Calculated properties

* AuCu$_2$Zn, slab model of the (100) surface, thickness t ≈ 8 Å: DFT (PBEsol) density of electronic states g(E) within roughly 0.2 eV on either side of the Fermi level 0.297 states/eV per atom